{"formula": "BiInPd₂Hf₂ (0 0 1)", "sg": "I4̄2d", "case": "top layer Hf₂InBi, then 2 Pd, from the bulk band edges", "xc": "r2SCAN meta-GGA", "electron affinity [eV]": 3.79}
{"formula": "Cu₂La₂O₅ (1 1 0)", "sg": "Pbam", "case": "top layer half a plane of O, then La, from the bulk band edges", "xc": "HSE06 hybrid DFT", "electron affinity [eV]": 1.54}
{"formula": "HgMg₂Se₃ (3 3 1̄)", "sg": "Cc", "case": "top layer HgMg2Se3, then HgMg2Se3, from the bulk band edges", "xc": "HSE06 hybrid DFT", "electron affinity [eV]": 4.29}
{"formula": "NbLa₃O₇ (0 0 1)", "sg": "C222₁", "case": "top layer La₂O₃, then O, from the bulk band edges", "xc": "r2SCAN meta-GGA", "electron affinity [eV]": 0.66}
{"formula": "Mg₂SrN₂ (101̄0)", "sg": "P3̄m1", "case": "top layer half a plane of Sr, then MgN, from the bulk band edges", "xc": "r2SCAN meta-GGA", "electron affinity [eV]": -0.22}
{"formula": "scheelite-type HfSiO4", "sg": "I41/a", "case": "(001) surface, ending in 2 O over HfSi, from the bulk band edges", "xc": "HSE06 hybrid DFT", "electron affinity [eV]": 2.12}
{"formula": "InAl7N8", "sg": "Cm", "case": "(021) surface, ending in InAl3N4 over N, from the bulk band edges", "xc": "HSE06 hybrid DFT", "electron affinity [eV]": 1.57}
{"formula": "Al₄Sb₃As (1 1 0)", "sg": "P4̄3m", "case": "top layer Al, then 2 Sb, from the bulk band edges", "xc": "r²SCAN+rVV10", "electron affinity [eV]": 4.05}